DFT-PBEsol gives LaPrRh₆B₄ (P6/mmm) a calculated band gap of 0.0 eV.
HSEsol+SOC gives MgAuZn₂ (I-4m2) a calculated band gap of 0.0 eV.
DFT (LDA) predicts that a (010) surface slab of Zr₂PtGe (about 8 Å thick, orientation given in the ordered crystal's axes, with gold in place of the outermost platinum) has a calculated band gap of 0.0 eV.
DFT-HSE06 predicts that the (010) surface of SrAuIn (Pnma) (7.1 Å slab) has a calculated band gap of 0.0 eV.
DFT-r2SCAN predicts that ZrNb₃N₄ (P-6m2) has a calculated band gap of 0.0 eV.
HISS predicts that the (010) surface of Ga₄AlAsSb₄ (Cm) (8.5 Å slab) has a calculated band gap of 1.5 eV.
DFT-HSE06 predicts that Zn₃SnSi₂O₉ (C2) has a calculated band gap of 3.5 eV.
DFT (LDA) gives the (110) surface of InGaAsSb (P4mm) (8.1 Å film) a calculated band gap of 0.0 eV.
DFT-HSE06 predicts that RhSn4 (I41/acd) has a calculated band gap of 0.0 eV.
DFT-r2SCAN gives a nanosheet of W₂SnTe₃SSe₂ a calculated band gap of 0.0 eV.
DFT-r2SCAN predicts that CaZnGa₃ (I-4m2) has a calculated band gap of 0.0 eV.
HSE12s gives Hf₃Zn₂In (P4/mmm) a calculated band gap of 0.0 eV.
PBEsol+D3 predicts that BaGa2O4 (Fd-3m) has a calculated band gap of 1.4 eV.
HSEsol gives a sheet of HfTi2Se6 (P-31m) (2 layers) a calculated band gap of 0.4 eV.
AM05 predicts that InSnO₃ (P-31m) has a calculated band gap of 0.9 eV.
DFT-HSE06 predicts that the (010) surface of Fr₂Zn₂Te₃ (C2/m) (11.2 Å slab) (remark: doubtful: the cell's symmetry or starting geometry may have kept it from a lower structure) has a calculated band gap of 2.2 eV.
HISS+SOC predicts that the (11-20) surface of K6O2Se (P-31m) (10.3 Å film) has a calculated band gap of 2.1 eV.
DFT-HSE06 gives the (100) surface of CaO2 (Pna21) (7.0 Å film) a calculated band gap of 4.1 eV.
DFT-r2SCAN gives the (10-10) surface of GdCuIn (P-62m) (12.8 Å slab) a calculated band gap of 0.0 eV.
DFT-r2SCAN gives the (110) surface of Cs₂WBr₆ (Fm-3m) (11.2 Å slab) a calculated band gap of 0.0 eV.
DFT-r2SCAN predicts that the (100) surface of InGa₅N₆ (C2) (14.6 Å slab) has a calculated band gap of 1.5 eV.
DFT-HSE06 predicts that a (100) surface slab of Co₃Ga (around 7 angstroms thick, outermost gallium swapped out for tin) has a calculated band gap of 0.0 eV.
DFT-PBEsol predicts that CoPd₂Ge₈ (P-1) has a calculated band gap of 0.0 eV.
GW (G0W0@r²SCAN) gives Cs₂K₂TeSe (Imma) a calculated band gap of 3.6 eV.